Computed values

| compound | space group | case | measured | theory | remark | result |
|---|---|---|---|---|---|---|
| MoSe2 (molybdenum diselenide) | - | ultrathin sheet, εyy = +2.4%, other strain components zero, y in-plane and ⊥ shortest lattice vector | - | PW91 | - | average electron effective mass 0.51 m_e |
| NaMgAs | P4/nmm | (001) biaxial strain, ε = -1.5% | - | r2SCAN+rVV10 | - | elastic strain energy 0.891 meV atom⁻¹; mean in-plane normal stress in the tension-positive convention -1.124 GPa |
| NaLiCo2O4 | Pmm2 | uniaxial [001] strain of -2.4% | - | PBEsol | doubtful | D(E) averaged from about 0.2 eV below to about 0.2 eV above EF 0.422 states/eV per atom |
| SiSn | P63/mmc | - | - | GFN1-xTB (tight binding) | doubtful: it relaxed to a cell whose proportions differ from the given one's by over 8% | mean atomic volume 19 Å³ per atom |
| Mo4SeTe7 | Pm | - | - | PBE+D3(BJ) | - | mean atomic volume 24 Å³ per atom |
| MoZrTaS6 | - | sheet, on the lattice of MoZrTaSe6 | - | PBEsol | - | magnetic moment 0.1 μB/atom |
| TiMoS2Se2 | P3m1 | uniaxial [1-100] strain of -1.5% | - | PBE | doubtful | D(E) averaged from about 0.2 eV below to about 0.2 eV above EF 0.213 states/eV per atom |
| 6H-zinc sulphide | - | - | a = 3.82, c = 18.72 Å (6H), density = 4.099 g/cm³ (6H) | PBE | - | length of lattice vector a 3.848 Å; lattice parameter c 18.88 Å; density 4.011 g/cm³; average nearest-neighbor distance ⟨dNN⟩ 2.357 Å |
| In4Se3S | P3m1 | -0.75% biaxial strain in the (0001) plane | - | PBE+D3(BJ) | - | length of lattice vector a 3.953 Å; lattice parameter c 16.64 Å; density 5.370 g/cm³; average nearest-neighbor distance ⟨dNN⟩ 2.617 Å; smallest first-neighbour distance of selenium 2.637 Å; d_max from Se to its first coordination shell 2.640 Å |
| MgFeO2 | Pmmm | +0.5% biaxial strain in the (001) plane | - | PBEsol | - | computed E_gap 0.0 eV |
| La5Pb3 | P63/mcm | - | - | LDA | - | D(E) averaged from about 0.4 eV below to about 0.4 eV above EF 1.025 states/eV per atom |
| hexagonal lanthana | - | - | static permittivity = 30 (approximate) | PBE | - | static relative permittivity 30 |